Computed values

1. Zr3S3Se2Te (Cm), sheet, 1 layer: HSEsol valence band maximum below the vacuum level 5.60 eV
2. Ru₂MoSi (P4/mmm), (110) surface plane, 6.0 Å slab: HSE06 hybrid DFT calculated energy band gap 0.00 eV
3. Cu₅O₈ (F4̄3m): DFT (PBEsol) formation energy -0.31 eV per atom
4. WVTaSi₆ (Fmm2): rMS-RPBEl (remark: doubtful: it includes the strain energy of another functional's geometry) formation energy -0.36 eV per atom
5. Ta₂CuO₆ (Imm2), gold-on-copper substitution, site fraction 1/4: DFT (PBEsol) M_tot per cell 2 μ_B, maximum site-projected spin moment 0.521 μ_B
6. Ag5Cu3 (C2/m): MEAM (force field) bulk elastic modulus 125 GPa
7. Co₅IrSc₆ (Cmmm), (010) surface plane, 13.1 Å slab: DFT (PBEsol) N(E) within ~0.2 eV of EF 0.759 states/eV per atom, maximum site-projected spin moment 0.000 μ_B
8. GeSi7C2 (R3m), neutral C interstitial, 30-atom cell, from the pure elements: WC (remark: doubtful: it includes the strain energy of another functional's geometry) formation energy E_f 2.09 eV
9. CuCa₂N₂ (I4/mmm): rev-vdW-DF2 N(E) within ~0.4 eV of EF 0.604 states/eV per atom
10. Ag5Cu (P-3m1), Pt substituting for Cu, 1 in 4: DFT (PBEsol) N(E) within ~0.4 eV of EF 0.269 states/eV per atom
11. Ga₄Au₂Sr₃ (C2/m), (110) surface plane, 8.3 Å slab: SCAN+rVV10 workfunction 2.98 eV
12. TaZrHf₃S₁₀ (P3m1), neutral sulfur monovacancy (site 4 of 10), supercell of 45 atoms: DFT (PBEsol) N(E) within ~0.4 eV of EF 0.214 states/eV per atom
13. SrBi2O4 (C2/m), Na substituting for Sr, 1 in 4: HSE06+D3(BJ) (remark: doubtful: it includes the strain energy of another functional's geometry) substitutional energy 5.48 eV
14. Al₂BaPo₄ (I422): BEEF-vdW V/N 40.1 Å^3/atom
15. CdCaPH (P6₃mc): PET-MAD-S 1.6 (machine-learned potential) bulk elastic modulus 52 GPa
16. AlGa₂Ni₃ (P3̄m1): DFT (PBEsol) N(E) within ~0.4 eV of EF 0.450 states/eV per atom